Computed values

amorphous phase of Al2SiO5, reaction Al-O + H2 → Al-H + H-O of one molecule with one Al-O bond, attack at the Al of one AlO4 unit, 1.74 Å bond taken as typical, leaving O shared by 3 Al at 100° and 129° to this bond | PBE0-D3(BJ) on r2SCAN+rVV10 geometries (remark: a learned potential made the glass; the attacked bond doesn't fully break; a higher saddle may lie on the way) | calculated supercell bandgap at the Γ point in the transition state 6.19 eV